{"compound": "Sc4AlInN6", "space_group": "C2, no. 5", "method": "r2SCAN+D3(BJ)", "remark": "doubtful: it includes the strain energy of another functional's geometry", "ΔH_mix relative to Sc2InN3 (C2/m) and Sc2AlN3 (C2/m) [meV atom⁻¹]": 19.52}
{"compound": "TeO2", "space_group": "P43212", "system": "neutral Te vacancy, 24-atom cell", "method": "PBE", "remark": "doubtful", "maximum change in position of a host atom [Å]": 1.127}
{"compound": "ZrV2N3", "space_group": "P-3m1, no. 164", "method": "PBEsol", "formation energy from the elements [eV atom⁻¹]": -1.37}
{"compound": "W2CoNi", "space_group": "Pmmm, no. 47", "system": "(1 1 0) facet, 6.5 Å film", "method": "PBE", "nearest-neighbor distance averaged over all atoms [Å]": 2.577, "geometric slab thickness excluding atomic radii [Å]": 4.301, "closest atom–atom distance [Å]": 2.564}
{"compound": "Ba2Te3", "space_group": "I41md", "system": "(110) surface, 4.7 Å film", "method": "PBE", "CBM depth below vacuum [eV]": 3.04}
{"compound": "Na3AgIn2", "space_group": "Fd-3m", "system": "neutral Ag vacancy, 24-atom cell, from the pure elements", "method": "PBEsol", "ΔEf [eV]": 0.80}
{"compound": "Sc2TaNbO8", "space_group": "P2", "method": "HSE06", "calculated Eg [eV]": 5.21}
{"compound": "ordered Cd0.5Hg0.5S", "space_group": "Pmn21, no. 31", "method": "PBEsol", "lattice parameter a [Å]": 4.148, "unit-cell parameter b [Å]": 7.166, "lattice constant c [Å]": 6.756, "crystal density [g cm⁻³]": 6.236, "nearest-neighbor distance averaged over all atoms [Å]": 2.527, "closest atom–atom distance [Å]": 2.519}
{"compound": "ordered Ta3Ge0.5Si0.5", "space_group": "Pm-3, no. 200", "method": "PET-OMAD-S (machine-learned potential)", "atomic volume [Å^3/atom]": 16.5}
{"compound": "AlTaO4", "space_group": "C2/m, no. 12", "system": "(1 0 0) facet, 17.4 Å film", "method": "PBE", "CBM depth below vacuum [eV]": 3.83}
{"compound": "Au3Zn (R2)", "system": "In(Au) center (site 3 of 3), 4.17% In", "method": "PBE", "lattice parameter a [Å]": 16.99, "unit-cell parameter b [Å]": 5.713, "lattice constant c [Å]": 5.692, "avg. dopant–NN distance (12 neighbors) [Å]": 2.919, "relative variation of the volume per atom [%]": 0.973}
{"compound": "ordered Ge0.25Si0.75", "space_group": "Pmma, no. 51", "system": "(1 1 0) facet, 6.9 Å film, hydrogen-capped", "method": "optB88-vdW", "CBM depth below vacuum [eV]": 3.72}
{"compound": "ordered PdGe0.5Si0.5", "space_group": "Pmc21, no. 26", "method": "optB86b-vdW", "remark": "doubtful: it includes the strain energy of another functional's geometry", "formation energy from the elements [eV atom⁻¹]": -0.48}
{"compound": "Li2BaGa2", "space_group": "I4/mmm, no. 139", "system": "(1 0 0) facet, 7.4 Å film", "method": "PET-OMat-S (machine-learned potential)", "surface energy [J/m^2]": 0.53}
{"compound": "TiMoSi2", "space_group": "P-6m2, no. 187", "method": "LDA", "electronic density of states near the Fermi level (within about 0.2 eV) [states/eV per atom]": 0.515, "mean Fermi velocity ⟨vF⟩ [10⁵ m/s]": 4.136}
{"compound": "Ca2PI", "space_group": "R-3m, no. 166", "method": "AM05", "remark": "doubtful: it includes the strain energy of another functional's geometry", "formation energy from the elements [eV atom⁻¹]": -1.53}
{"compound": "Al5GaN6", "system": "(10-10) film, about 9 Å thick ({11-20} on the underlying hexagonal axes), with In for the outermost Al", "method": "HSE06@PBE", "VBM depth below vacuum [eV]": 5.88}
{"compound": "CuPt-ordered Ga0.5Al0.5As", "system": "(11-20) facet, 4.1 Å film", "method": "HSE06@PBE", "CBM depth below vacuum [eV]": 3.41}
{"compound": "Sc2AlInN4", "space_group": "Cm, no. 8", "system": "(0 1 0) facet, 4.7 Å film", "method": "MACE-MPA-0 (machine-learned potential)", "surface energy [J/m^2]": 1.94}
{"compound": "YSc2InN4", "space_group": "R3m, no. 160", "method": "PBE", "calculated widest DOS gap near the Fermi level EF [eV]": 0.765, "calculated E_gap (HOMO-LUMO) [eV]": 0.765}
{"compound": "YScCo4B4", "space_group": "P4/mmm", "system": "neutral Sc vacancy, 40-atom cell, from the pure elements", "method": "RPBE", "remark": "doubtful: it includes the strain energy of another functional's geometry", "ΔEf [eV]": 4.22}
{"compound": "Bi2Sb4Se6Te3", "system": "S substituting for Se (next to 3 Sb) in a sheet, 1 in 12", "method": "HSE06@PBE", "calculated widest DOS gap near the Fermi level EF [eV]": 1.290, "calculated E_gap (HOMO-LUMO) [eV]": 1.290}
{"compound": "Hg2AsI", "space_group": "R3m, no. 160", "system": "sheet, 1 layer", "method": "r2SCAN+D4", "energy of cleavage [J/m^2]": 0.24}
{"compound": "CdZnTe2", "space_group": "P3m1", "system": "(11-20) surface, 4.4 Å film", "method": "PBE", "surface energy [J/m^2]": 0.18}
{"compound": "Ga2SeS", "space_group": "P63mc", "method": "PET-OMat-S+D3(BJ) (machine-learned potential)", "atomic volume [Å^3/atom]": 23.0}
{"compound": "L10 NiFe", "space_group": "P4/mmm", "system": "(110) surface, 8.9 Å film", "method": "PBEsol", "electronic density of states near the Fermi level (within about 0.2 eV) [states/eV per atom]": 0.887, "spin polarisation in the vicinity of the Fermi level [%]": -65.66, "highest spin magnetic moment among all atomic sites [Bohr magnetons]": 2.967}
{"compound": "Pd", "space_group": "Fm-3m", "system": "(001) surface, 5.9 Å film", "method": "PBEsol", "surface energy [J/m^2]": 1.93, "experiment": "Pd (fcc, Fm-3m): mean surface energy = 2.1 J/m²"}
{"compound": "β-GaS", "space_group": "P63/mmc, no. 194", "method": "r2SCAN+D3(BJ)-ATM", "direction-averaged hole mass mh (harmonic mean) [m_e]": 0.503}
{"compound": "PdPtTe2", "space_group": "C2/m", "system": "(001) surface, 13.6 Å film", "method": "PBE", "surface energy [J/m^2]": 0.59}
{"compound": "TiWN", "space_group": "P3m1, no. 156", "system": "neutral V(Ti) center, 27-atom cell, from the pure elements", "method": "PBE", "ΔEf [eV]": 3.16}
{"compound": "AgAuHgSiTe4", "space_group": "I-4, no. 82", "method": "LDA", "crystal density [g cm⁻³]": 7.376, "nearest-neighbor distance averaged over all atoms [Å]": 2.607, "lattice parameter a [Å]": 6.218, "lattice constant c [Å]": 12.16, "average distance from Ag to its 4 nearest neighbors [Å]": 2.679, "average distance from Au to its 4 nearest neighbors [Å]": 2.668}
{"compound": "AgHf2N3", "space_group": "R-3m, no. 166", "system": "(11-20) facet, 6.5 Å film", "method": "PBEsol", "surface energy [J/m^2]": 1.79}